Simulation summary

DFT (LDA) run on (100)-oriented GeSc2SeTe3 surface (Imm2), 11.6 Å film (remark: doubtful: it includes the strain energy of another functional's geometry) finished: surface formation energy = 0.2 J/m²